First-principles data

metamunirite (NaVO3) by DFT-r2SCAN → mh* (∥ b) 6.1 m₀, effective hole mass parallel to a 8.7 m₀, effective hole mass along the crystallographic c axis 19 m₀
beta-Se2Br2 by r2SCAN+rVV10 → smallest selenium–selenium separation d_min 2.23 Å, distance between the nearest selenium and bromine atoms 2.41 Å
La2PtZn4Ge3 [P-4m2] by DFT-r2SCAN → interband part of Im ε(ω) at a photon energy of 3 eV 17, interband part of Im ε(ω) at a photon energy of 5 eV 8.4
Ti3Nb2Ir [Cmmm] by DFT-r2SCAN → mean Ti Bader volume 10.9 Å^3, mean Nb Bader volume 20.7 Å^3, mean Ir Bader volume 24.1 Å^3
KAu3Sn3 [Pmmn] by DFT-r2SCAN → perceptual lightness L* 84, CIE a* 2, b* value 0.00, chroma in the CIE L*a*b* colour space 2
Sc2Pt4AlSi3 [P-4m2] by DFT-r2SCAN → interband part of Im ε(ω) at a photon energy of 0.5 eV 60, interband part of Im ε(ω) at a photon energy of 0.75 eV 26, interband part of Im ε(ω) at a photon energy of 1 eV 22, interband part of Im ε(ω) at a photon energy of 1.25 eV 18, interband part of Im ε(ω) at a photon energy of 1.5 eV 18, interband part of Im ε(ω) at a photon energy of 2 eV 14
Mg3AgBi [#11] by DFT-r2SCAN → Ag 4d partial density of states at the Fermi level per eV per Ag atom 0.029, Bi 6s partial density of states at the Fermi level per eV per Bi atom 0.024, Bi 6p partial density of states at the Fermi level per eV per Bi atom 0.25
Au2SnTe [#11] by r2SCAN+rVV10 → spectral extent of optical hyperbolicity 0.46 eV, interband ε2 averaged over 800–2500 nm 34
Na4SeO5 [P-1] by DFT-r2SCAN → volume per atom 12.1 Å^3/atom
Y6BiSb2As3 [#12] by r2SCAN+rVV10 → bismuth electric field gradient (Vzz) -2.52 ×10²¹ V/m², electric field gradient asymmetry η at the bismuth nucleus 0.33, absolute value of eQV_zz/h at the bismuth nucleus 25.8 MHz, highest nuclear quadrupole resonance frequency of bismuth 4.26 MHz
KRu2O8 [C2/m] by DFT-r2SCAN → total magnetic moment per atom 0.09 μB/atom
LaAu2Si [#63] by DFT-r2SCAN → product of resistivity and electron mean free path along the least favourable axis 22.5 ×10⁻¹⁶ Ω m²
Pd3Au4Zn2 [#12] by DFT-r2SCAN → interband part of Im ε(ω) at a photon energy of 0.5 eV 66, interband part of Im ε(ω) at a photon energy of 0.75 eV 41, interband part of Im ε(ω) at a photon energy of 1 eV 33, interband part of Im ε(ω) at a photon energy of 1.25 eV 25, interband part of Im ε(ω) at a photon energy of 1.5 eV 20, interband part of Im ε(ω) at a photon energy of 2 eV 16
RbAgNiF6 [#149] by r2SCAN+U → volume per atom 17.4 Å^3/atom
Eu2H2BrCl [P4mm] by r2SCAN shifted to the HSE06 gap → refractive index n (λ → ∞) 2.03, optical permittivity ε_opt 4.11, n at 589 nm 2.14, double refraction at long wavelengths 0.042, birefringence (λ = 589 nm) 0.077, threshold energy for direct absorption of 1 per micrometer 2.49 eV
C14H10N8S2 [#2] by r2SCAN+rVV10 → electron effective mass 12.00 m₀
cubic double perovskite Ba2GdNbO6 by DFT-r2SCAN → energy above hull (E_hull) 5 meV/atom, cohesive energy Ec 6.50 eV per atom, ρ_calc 6.67 g/cm³
La2NiPt4Ga3 [#115] by DFT-r2SCAN → La 5d orbital occupancy per atom 2.1, mean energy of the filled lanthanum 5d states measured from the Fermi level -2.91 eV, La 4f orbital occupancy per atom 0.2, mean energy of the filled lanthanum 4f states measured from the Fermi level -2.16 eV, Ni 3d orbital occupancy per atom 8.9, mean energy of the filled nickel 3d states measured from the Fermi level -1.24 eV
CuCo2S4 [#227] by DFT-r2SCAN → bare Drude plasma energy 2.53 eV, energy of the lowest plasmon mode 4.94 eV, optical transparency window width ΔE above the plasmon 0.00 eV, total solar absorptance of an opaque surface 57 %, T_vis of a 10 nm film 26 %, interband ε2 averaged over 800–2500 nm 11
In3AsSe3 [#8] by r2SCAN+rVV10 → bulk modulus B 33 GPa
SrGeVO5 [C2/c] by r2SCAN+U → electron effective mass at 3° from the c axis 0.72 m₀, CB effective mass me* at 3° from the a* direction 3.7 m₀
TiFeNi2 [#123] by DFT-r2SCAN → N(EF) 0.39 per eV per atom
FeNi2Pd9 [#123] by DFT-r2SCAN → Js 0.59 T, spin polarisation P(EF) -70 %
Ti2V3W2 [#166] by DFT-r2SCAN → shear modulus of elasticity 72.1 GPa, Young's modulus of elasticity 190 GPa, Poisson's ratio 0.32, ρ_calc 9.61 g/cm³, bulk modulus of elasticity 175 GPa, elastic anisotropy index Aᵁ 0.01